DFT results

When vanadium (V, which isn't a vacancy) on Ti's site in rutile TiO2 (P42/mnm) (charge 0, spin 1/2, about C2v symmetry, nucleus: V with 6 O at 1.73 to 2.16 Å, part of the defect and with the most spin) is calculated with HSE06 (remark: not checked against measurements; its structure isn't quite that of the measured centre), the ⁵¹V quadrupolar coupling constant is -8.18 MHz and the η_Q is 0.02.